First-principles data

With r²SCAN, we obtain for Ba2IrPtO6 (Fm-3m) a mean density of states in a window of roughly ±0.2 eV centred on EF of 1.107 states/eV per atom.